{"compound": "amorphous organosilicate dielectric (SiCOH) containing one -CH3 group per silicon atom (simulated as Si22C22O33H66)", "system": "reaction Si-CH3 + CH3OH → Si-OCH3 + CH4 of one molecule with one Si-CH3 bond, unreacted molecule next to one representative bond, d(Si–C) = 1.84 Å, attacked Si bound to 3 O + 1 C, leaving C to 3 H + 1 Si, angles to the bond at C = 110°, 111°, 113°", "method": "r²SCAN+rVV10", "remark": "the glass is a bond-switching model", "Bader charge of the attacked Si [e]": 3.15, "Bader charge of the leaving C [e]": -0.76, "Bader charge of the molecule's O [e]": -1.18, "Bader charge of the transferred H [e]": 0.62}
{"compound": "amorphous-phase La2Si2O7", "system": "reaction Si-O + HBr → Si-Br + H-O of one molecule with one Si-O bond, product of attack on Si with 4 O ligands, at one bond of length 1.66 Å selected for a low TS, leaving O attached to 2 Si at 123° relative to the bond", "method": "r²SCAN+rVV10", "remark": "a learned potential made the glass; other bonds change too", "Bader charge of the attacked Si [e]": 3.10, "Bader charge of the leaving O [e]": -1.49, "Bader charge of the molecule's Br [e]": -0.70, "Bader charge of the transferred H [e]": 0.64}
{"compound": "H-free a-SiO_xC_y with 9 at.% C (cell composition Si42C10O64)", "system": "reaction Si-O + HBr → Si-Br + H-O of one molecule with one Si-O bond, one typical site, d(Si–O) = 1.63 Å, ∠Si–O–Si = 134°, attacked Si coordination 4 O, leaving O coordination 2 Si, molecule not yet present", "method": "r²SCAN+rVV10", "remark": "the glass is a bond-switching model", "Bader charge of the attacked Si [e]": 3.26, "Bader charge of the leaving O [e]": -1.63}
{"compound": "hydrogenated a-SiCN containing 21 atom % H (Si46N32C26H28 supercell)", "system": "reaction Si-H + HBr → Si-Br + H2 of one molecule with one Si-H bond, at one 1.5 Å bond picked as typical, with the attacked Si bonded to H at 1.50, C at 1.78, C at 1.82 and C at 1.97 Å, and the leaving H to 1 Si, at the transition state", "method": "r²SCAN+rVV10", "remark": "the glass is a bond-switching model; other bonds change too", "Bader charge of the attacked Si [e]": 2.62, "Bader charge of the leaving H [e]": -0.08, "Bader charge of the molecule's Br [e]": -0.66, "Bader charge of the transferred H [e]": 0.03}
{"compound": "porous organosilicate glass (SiCOH) with two methyl groups to three Si (modelled as Si27C18O45H54)", "system": "reaction Si-CH3 + H2S → Si-SH + CH4 of one molecule with one Si-CH3 bond, at one 1.84 Å bond picked for a low product, with the attacked Si bonded to 3 O and 1 C, and the leaving C to 3 H and 1 Si at angles of 109°, 111° and 113° to the bond, in the product", "method": "r²SCAN+rVV10", "remark": "the glass is a bond-switching model", "Bader charge of the attacked Si [e]": 3.13, "Bader charge of the molecule's S [e]": -0.71}
{"compound": "hydrogenated amorphous silicon carbide (a-SiC:H, 42 at.% H, Si40C44H60 cell)", "system": "reaction Si-H + CH3OH → Si-OCH3 + H2 of one molecule with one Si-H bond, at one 1.48 Å bond picked as typical, with the attacked Si bonded to 1 H and 3 C, and the leaving H to 1 Si, with the molecule beside it, before it reacts", "method": "r²SCAN+rVV10", "remark": "the glass is a bond-switching model", "Bader charge of the attacked Si [e]": 2.72, "Bader charge of the leaving H [e]": -0.67, "Bader charge of the molecule's O [e]": -1.19, "Bader charge of the transferred H [e]": 0.61}
{"compound": "BSG (Si30B8O72, B:Si = 4:15)", "system": "reaction Si-O + HCl → Si-Cl + H-O of one molecule with one Si-O bond, at one 1.62 Å bond picked for a low transition state, with the attacked Si bonded to 4 O, and the leaving O to 1 B and 1 Si at an angle of 136° to the bond, in the product", "method": "r²SCAN+rVV10", "remark": "the glass is a bond-switching model", "Bader charge of the attacked Si [e]": 3.18, "Bader charge of the leaving O [e]": -1.45, "Bader charge of the molecule's Cl [e]": -0.74, "Bader charge of the transferred H [e]": 0.64}
{"compound": "borophosphosilicate glass with three B and two P to 14 Si (modelled as Si28B6P4O75)", "system": "reaction Si-O + CH3OH → Si-OCH3 + H-O of one molecule with one Si-O bond, at one 1.61 Å bond picked as typical, with the attacked Si bonded to 4 O, and the leaving O to 2 Si at an angle of 137° to the bond, at the transition state", "method": "r²SCAN+rVV10", "remark": "the glass is a bond-switching model; the highest of 2 saddles", "Bader charge of the attacked Si [e]": 3.26, "Bader charge of the leaving O [e]": -1.54, "Bader charge of the molecule's O [e]": -1.35, "Bader charge of the transferred H [e]": 0.68}